crystal; symmetry; system; functional; remark; result
HfZrO4; Pc; Mn on Hf's site, polar orthorhombic phase, Hf and Zr in alternate (001) planes, charge -2, spin 5/2, about C1 symmetry, nucleus: O with 2 Zr at 1.97 to 2.07 Å and 1 Mn at 2.21 Å, 2.21 Å from the atom with the most spin, mean of 2 alike; hybrid DFT (HSE06); -; "principal ¹⁷O hyperfine value (smallest in size) -5.66 MHz; principal ¹⁷O hyperfine value (middle in size) -5.86 MHz; principal ¹⁷O hyperfine value (largest in size) -9.03 MHz; core-polarization part of the isotropic ¹⁷O hyperfine coupling 0.52 MHz"
the aqueous cleavage of the In-O bond of InF2(H2O)-OIn(OH)2(H2O) (a cluster model of In2O3) by HF2⁻; -; 3 further explicit waters, etchant at 1 mol/L, a path on which the metal first binds the new group; ωB97M-V/SMD//B3LYP-D4; "this method missed its lab check; the metal has fewer neighbors than in many solids, so may react far more easily than its film; the metal may hold too few waters; ωB97M-V's barriers on metals are below measured ones; forms with a further bridge, which can be much lower, were left out"; "Gibbs energy barrier at 25 °C (largest rise from the reactants or any minimum reached first) 44.9 kJ/mol; log10 of the Eyring rate per bond in s⁻¹ (25 °C, 1 mol/L of etchant) 4.9"
a-InGaO (In:Ga = 2:1); -; "O atom (bonded to 4 In; 3.71 Å from the defect) at an O vacancy (charge +2; the missing O was bonded to 2 In and 1 Ga; nearest metals Ga at 1.9 Å, In at 2.5 Å, In at 2.8 Å, In at 3.2 Å and In at 3.6 Å)"; HSE06 on r²SCAN geometries; "such values missed their lab check; a learned potential made the glass; includes a lasting rearrangement of the glass"; quadrupole coupling C_Q of ¹⁷O 2.42 MHz
amorphous InGaZnO_x (In/Ga/Zn molar ratio 1/2/1); -; 18 Zn atoms, defect-free, melt-quenched sample 5; DFT (r2SCAN); "not checked against measurements; a learned potential made the glass"; "mean initial-state Zn 1s binding-energy shift (of the 13 bonded to 4 O, relative to the mean of all) 0.16 eV; mean initial-state Zn 1s binding-energy shift (of the 5 bonded to 5 O, relative to the mean of all) -0.40 eV"
OsAl; Pm-3m; vacancy-mediated Fe diffusion, replacing osmium, with an osmium-site vacancy as its partner; optB86b-vdW on r²SCAN geometries; "not checked against measurements; an upper bound; activation energies built on it missed their lab check"; "migration barrier (in all three dimensions) 2.67 eV; top of the highest hop in which the guest moves (above the lowest guest-vacancy pair) 2.14 eV"
one Cs atom on free-standing monolayer 1T-PtSe2 with one Pt vacancy; -; -; r²SCAN+rVV10; "this method missed its lab check; a much deeper state that heals the lattice may be missing"; "binding energy (at its deepest site, against the free atom, positive if bound) 3.24 eV; energy relative to bulk Cs (at its deepest site) -2.46 eV; energy relative to an adatom on the pristine sheet (at its deepest site) -1.02 eV"
NiAl; Pm-3m; random distribution of Pd on the Ni sublattice, 12% of Ni sites, equivalent to 6.1 per 100 total lattice sites; DFT (PBEsol); -; "shortest distance from Pd to the nearest Pd 2.89 Å; shortest distance from Pd to the nearest Ni 2.83 Å; shortest distance from Pd to the nearest Al 2.50 Å; shortest distance from Ni to the nearest Ni 2.80 Å; shortest distance from Ni to the nearest Al 2.43 Å; shortest distance from Al to the nearest Al 2.73 Å"
V; Im-3m; diffusion of interstitial Cl, highest saddle point along the three-dimensional migration path, Cl with 8 V in its first coordination shell; DFT (r2SCAN); "run without spin, though r2SCAN would give the crystal moments; rough, from a coarse k-mesh"; relaxation volume 17.9 Å³
Ir(CO)(ads) → Ir(ads) + CO(ads) on IrSi(011) (b < a < c), Si termination, Si precoverage 15.3 nm⁻²; -; supercell area of 1.57 nm²; rev-vdW-DF2; "this method puts whole depositions too far uphill; the surface itself rearranges; the layer rearranges into a lower form than its reference; an adsorbed state may be short-lived; the layer is metastable"; reaction energy (each species adsorbed separately) 0.23 eV
Ru; P63/mmc; Cu-Cu pair (Cu on Ru's site), 96-site supercell, 2.63 Å apart, on lattice sites 2.65 Å apart, sharing 4 host neighbours; DFT (r2SCAN); this method missed its lab check on indium's pairs in Cu and Ag; binding energy (positive if they attract) 0.226 eV
Co at the Σ7 symmetric tilt GB with (321) boundary plane and [-111] rotation axis in fcc Ir; -; Γ = 1/0.83 atoms/nm²; DFT (r2SCAN); this method missed its lab check; segregation energy from a substitutional site in bulk Ir (negative if bound) (most stable site) -0.06 eV
initially bare monoclinic HfO2(-111), then modified (added HCl: 0.8 per nm²); -; recoil ejection of HfCl from the surface, kick along the outward normal to the group HfCl as a whole with ligands that it shared with its neighbours, which has 6 Hf-O and 2 Cl-Hf bonds to the surface and whose Hf lies 1.82 Å below the highest atom, 1.31 nm² cell at 0 K; PBEsol on r²SCAN geometries; not checked against measurements; frozen-atom removal energy (to take neutral HfCl far away with every atom frozen) 23.90 eV
orthorhombic Sb2Se3; Pnma; interstitial W; hybrid DFT (HSE06); the guest may have taken a host atom's site; distance from the W atom to its nearest neighbour, Se (charge +2) 2.42 Å
cleavage of the Si–Si bond in the Si cluster model SiH2(SiH3)-SiH3 by aqueous HF2⁻; -; associative pathway, 6 additional explicit waters, etchant concentration 1 mol/L; LC-ωPBE-D3(BJ)/SMD//B3LYP-D4; this method missed its lab check; "Gibbs energy of the reactant complex relative to the separated reactants (25 °C) 29.1 kJ/mol; Gibbs energy of the first transition state relative to the separated reactants (Si-F forms, 25 °C) 78.3 kJ/mol; Gibbs energy of the first intermediate relative to the separated reactants (adduct, 25 °C) 71.9 kJ/mol; Gibbs energy of the second intermediate relative to the separated reactants (with the bond broken and a new group on the center, 25 °C) 120.7 kJ/mol; Gibbs energy of the third intermediate relative to the separated reactants (with the bond broken and a new group on the center, 25 °C) 114.9 kJ/mol; Gibbs energy of the product complex relative to the separated reactants (25 °C) -43.7 kJ/mol"
amorphous InGaZnO_x (In/Ga/Zn molar ratio 5/1/3); -; "O atom (bonded to 3 In and 1 Zn; 3.87 Å from the defect) at an O vacancy (charge +2; the missing O was bonded to 3 In and 1 Zn; nearest metals Zn at 2.1 Å, In at 2.5 Å, In at 2.6 Å, In at 2.8 Å and Zn at 3.1 Å)"; DFT (r2SCAN); "not checked against measurements; a learned potential made the glass; includes a lasting rearrangement of the glass; without the cell's charged background, about 0.2 eV higher per unit of positive charge; with the core hole its sign may differ"; "initial-state O 1s binding-energy shift (relative to its element's mean in the defect-free film) 0.53 eV; initial-state O 1s binding-energy shift (relative to the same atom without the defect) 0.11 eV"
α-cristobalite SiO2(101) with 4.9 single silanols per nm²; -; "N atom (in a molecule with no bond to the surface; bonded to 3 C; accepting an H bond from O; one of 2 alike) of intact adsorbed tetramethylethylenediamine, coverage 0.61 per nm²"; HSE06 ΔSCF on r²SCAN+rVV10 geometries; not checked against measurements; core-level N 1s binding-energy shift (relative to N bonded to 3 C in gaseous tmeda) 1.27 eV
a-GaZnO (Ga:Zn = 5:1); -; "O atom (bonded to 3 Ga; 3.08 Å from the defect) at interstitial H (charge +1; as a hydroxyl; nearest metals Ga at 2.4 Å, Ga at 2.4 Å, Ga at 2.6 Å, Zn at 2.7 Å and Zn at 3.1 Å)"; HSE06 on r²SCAN geometries; "such values missed their lab check; a learned potential made the glass"; quadrupole coupling C_Q of ¹⁷O 4.48 MHz
O3 on Rh(100); -; -; rev-vdW-DF2; "a stray imaginary mode, so a lower structure may lie near; some starts fell apart, so it may be short-lived"; "zero-point energy change on adsorption -0.01 eV; net Bader charge on the adsorbate -0.93 e; work function change on adsorption (one adsorbate per 1.16 nm²) 0.21 eV; highest harmonic wavenumber of the adsorbate 641 cm-1"
pseudomorphic monolayer of Ru on W(110); -; -; DFT (PBEsol); "the clean slab's structure differs between functionals; the added element's arrangement is assumed"; d-band centre of top-layer Ru relative to the Fermi level -1.17 eV
a-InZnO (In:Zn = 2:1); -; O atom (bonded to 2 In and 2 Zn at 1.89 to 2.32 Å), defect-free, melt-quenched sample 7; r²SCAN with semicore states; "such values missed their lab check; a learned potential made the glass"; quadrupole coupling C_Q of ¹⁷O 2.67 MHz
N vacancy decorated with 2 H atoms in the interfacial region of Si3N4 on Si(001); -; distance from interface 1 into the amorphous Si3N4: 0.3 Å; TASK; "one site in one model; one charge is only metastable; the passivant doesn't stay bonded at the defect; the same calculation in HSE06 missed its lab check"; transition level above valence band of Si (+2/+1) -1.71 eV
4H-SiC(000-1), with one H on each top C atom, after replacing 9.2 H per nm² by I; -; 0.98 nm² cell; r²SCAN+rVV10; "on the hexagonally stacked one of this polytype's two terraces; this coverage is unstable against its neighbours, or a lower structure was missed"; "mean Bader charge (added I bonded to 1 C) 0.07 e; mean I-C bond length (added I bonded to 1 C) 2.235 Å"
unsupported 6-cation-layer slab model of the (111) surface of cubic fluorite CeO2 (Fm-3m); -; 1×2 cell with bare faces: 1 Zr substituted for Ce, 102 Å² cell, dopant layer = outermost cation layer; one-shot HSE06 on r²SCAN+rVV10 orbitals and geometries; "not checked against measurements; the k-mesh can miss a band edge"; "ionisation energy (face near the dopants) 7.08 eV; ionisation energy (far face) 7.05 eV"
amorphous In-Ga-Zn oxide (In:Ga:Zn = 2:3:1); -; "O atom (bonded to 2 Ga; 3.46 Å from the defect) at interstitial H (charge -1; as a hydroxyl; nearest metals Ga at 2.3 Å, Zn at 2.5 Å, In at 2.6 Å, Ga at 3.1 Å and In at 3.1 Å)"; DFT (r2SCAN); "such values missed their lab check; a learned potential made the glass; metals trap two of the electrons, and in HSE06 such forms are almost never as stable as charge +1; includes a lasting rearrangement of the glass"; "quadrupole coupling C_Q of ¹⁷O -5.95 MHz; field-gradient asymmetry η 0.74"